Within r²SCAN+rVV10, CO2 on α-quartz SiO2(0001) with 9.7 geminal silanols per nm² (coverage 0.70 per nm², intact) is found to have a closest nonbonded contact between adsorbate C and surface O of 2.91 angstrom and a largest adsorption-induced change in C-O bond length of 0.003 angstrom.